DFT-r2SCAN run on half-Heusler yttrium palladium bismuthide (space group F-43m) finished: volumetric mass density = 8.98 g cm⁻³, cohesion energy = 4.55 eV/atom